First-principles data

1. S1 Te1 W1 (space group Amm2): PET-MAD-S 1.6+D3(BJ) (machine-learned potential) V/N 21 Å3/atom
2. Ge2 Ir1 La1 Si1 (1 0 0) (space group I4mm), 4.4 Å thick layer: r²SCAN surface formation energy 1.2 J m-2
3. In3 Zn2 (1 0 1) (space group P4/mbm), 12.6 Å thick layer: PET-OMat-S (machine-learned potential) surface formation energy 0.3 J m-2
4. N3 Ti2 V1 (0 1 0) (space group P2$_1$/m), 4.4 Å thick layer: GGA-PBEsol average nearest-neighbor distance ⟨d$_{NN}$⟩ 1.993 Å, film thickness (nucleus to nucleus) 2.912 Å, min. internuclear distance 1.931 Å